Simulation summary

r²SCAN run on NaReO₄ (C2/c), neutral vacancy on the Na sublattice (V_Na), 24-site supercell finished: calculated largest Eg near the Fermi energy = 3.786 eV, calculated HOMO-LUMO gap = 0.000 eV